Simulation summary

HISS predicts that a neutral Ge vacancy in Pt4Pd5Ge4 [P-1] (26-atom cell) has a density of states within about 0.4 eV of the Fermi level of 0.299 states/eV per atom.
PBEsol gives a neutral Zn-on-Cu antisite (site 3 of 3) in Pt2Cu5Zn [Pbam] (32-atom cell, from the pure elements) a defect formation energy of -0.58 eV.
LDA gives In-site Cd (Cd$_{In}$) (site 3 of 3) in In7 Te10 [R32] (1 out of 14) a calculated widest gap near the Fermi level of 0.754 eV and a calculated gap between filled and empty levels of 0.000 eV.
HISS predicts that a sheet of CrPS3Te has an ionization potential of 6.99 eV.
vdW-DF-cx gives an Ag1 Cu6(010) slab [Immm] (thickness t = 3.5 Å) (remark: doubtful) a density of states within about 0.2 eV of the Fermi level of 0.350 states/eV per atom.
PET-OMat-S (machine-learned potential) gives Ag3Br5 [C2/m] a volume of 31.0 Å³ per atom.
LDA predicts that In1 S3 Y4 [I4/mmm] has a density of states within about 0.4 eV of the Fermi level of 0.292 states/eV per atom.
HSE06 gives a Bi2 La1 Sb2(100) slab [Cmcm] (thickness t = 6.7 Å) a work function of 3.99 eV.